r2SCAN+rVV10 predicts that Bi2MgTiO6 (space group R3) has a G of 50 GPa and an E-modulus of 129 GPa.